Computed values

r2SCAN predicts that alpha-LiAlO2 has a lowest zone-center optical phonon frequency (negative if imaginary) of 258.2 1/cm and a direction-averaged optical dielectric constant of 2.909.